Compound, System, Theory, Remark, "Impurity segregation energy from substitutional solution in bulk rhodium, energetically most favourable site (negative if bound) [eV]"
tin at the Σ7 (321)[-111] symmetric tilt grain boundary in fcc rhodium, solute coverage of one atom per 0.81 nm², DFT-PBEsol, the same calculation in r2SCAN missed its lab check, -0.36